Computed values

wurtzite CdSe (space group P63mc) / B3PW91 / calculated band gap 1.79 eV [observed: band gap = 1.7 eV (300 K)]